tetragonal MnAg3Se4 (I-42m) by r²SCAN+rVV10 -> electronic density of states near the Fermi level (within about 0.2 eV) 0.574 states/eV per atom, spin polarization ratio near the Fermi energy 52.34 %, largest local spin magnetic moment μ_spin 3.432 Bohr magnetons
Zr2TiPdTe8, neutral titanium antisite on the zirconium site (site 2 of 2) in a sheet, 36-atom simulation cell, with respect to the elemental phases by HSE06 (remark: doubtful: it includes the strain energy of another functional's geometry) -> formation enthalpy 0.80 eV